Compound & Symmetry & System & Functional & Result \\
\hline
HfNb$_3$Si$_3$Ge & Pm & +1% [010] uniaxial strain, lateral dimensions fixed & PBE & electronic DOS in a window of about ±0.2 eV centered on the Fermi energy 0.580 states/eV per atom; strain energy 1.194 meV atom⁻¹; σ$_{uniaxial}$ (tensile > 0) 2.392 GPa \\
α-cristobalite-like CO$_2$ & - & - & GW (G₀W₀@PBE) & calculated bandgap energy 9.68 eV \\